{"formula": "gaseous Te(OH)(OtBu)", "case": "name: (tert-butoxo)(hydroxo)tellurium", "xc": "binary-encounter-Bethe (BEB) theory on G0W0 levels//ωB97X-D3(BJ)", "remark": "not checked against measurements", "electron energy E_max at peak ionization cross section [eV]": 73}
{"formula": "anatase titanium dioxide", "sg": "I41/amd, #141", "case": "Co_Ti defect, overall spin moment 3 μB when the defect charge is 0, 4 μB when it is -1, metastable arrangement when it is 0", "xc": "HISS", "remark": "the same atoms are lower as another defect; the host also self-traps holes; such values missed their lab check", "vertical hole photoionization energy of the defect in charge state 0 [eV]": 2.22}
{"formula": "vacancy-compensated Sr-doped Hf0.5Zr0.5O2 in the antipolar Pbca structure, 6.25% Sr on cation sites, 3.12% V_O on O sites", "case": "-2% biaxial strain relative to the polar phase's (111) plane, lowest-energy orientation for this phase, one Hf15Zr15Sr2O62 SQS cell", "xc": "DFT (r2SCAN)", "remark": "not checked against measurements", "relative energy (polar Pca2_1 film = 0) [meV per formula unit]": -27.2}
{"formula": "amorphous oxide of In and Zn in the atomic ratio 1:3", "case": "13 O atoms (those within 4 Å of the defect) at an O vacancy holding one H (charge +1; as H on metal; the missing O was bonded to 4 Zn; nearest metals Zn at 1.9 Å, Zn at 2.0 Å, Zn at 2.0 Å, Zn at 3.0 Å and Zn at 3.5 Å)", "xc": "DFT (r2SCAN)", "remark": "not checked against measurements; a learned potential made the glass; without the cell's charged background, about 0.2 eV higher per unit of positive charge", "mean O 1s binding energy shift in the initial-state approximation, relative to the same atoms without the defect [eV]": 0.12}